First-principles data

## HfPd<sub>3</sub>Au<sub>2</sub> (space group Cmmm, No. 65)
r2SCAN results
incompressibility: 175 GPa

## W<sub>2</sub>O<sub>3</sub>(PO<sub>4</sub>)<sub>2</sub> (space group P2<sub>1</sub>/m, No. 11)
r2SCAN results
incompressibility: 63 GPa